Computed values

1. MgMnMo2N4 (space group P-3m1), copper incorporated on the magnesium sublattice (Cu_Mg), 1 of 4 replaced: PBEsol (remark: doubtful) total spin moment m_s of the cell 7.857 μB
2. MoFePt2 (space group P4/mmm): MACE-MPA-0 (machine-learned potential) bulk elastic modulus 252 GPa
3. Sn2BiSb3Te8 (space group Pm), 2D form, 1 monolayer: r2SCAN+rVV10 calculated minimum direct band gap 0.911 eV
4. ZrTa4C5 (space group I4/m), neutral oxygen at an interstitial site (O_i), periodic cell with 30 atoms: PBEsol density of states within about 0.4 eV of the Fermi energy 0.279 states/eV per atom
5. Hf2TaNbN4 (space group P-6m2): SCAN density of states within about 0.4 eV of the Fermi energy 0.340 states/eV per atom
6. rutile vanadium(IV) oxide, (100) surface, 4.5 Å slab: PBEsol mean nearest-neighbor separation 1.791 Å, geometric slab thickness excluding atomic radii 4.150 Å, minimum nearest-neighbour distance 1.787 Å
7. fluorite SrF2 (space group Fm-3m), (110) surface, 12.0 Å film: MS2 (remark: doubtful: it includes the strain energy of another functional's geometry) surface energy per unit area 0.59 J/m2 [experiment: SrF2 (fluorite, Fm-3m): surface energy = 0.356 J/m² (controlled cleavage)]
8. SnGePI, 2D form: PBEsol in-plane ⟨Y_2D⟩ 63.44 N/m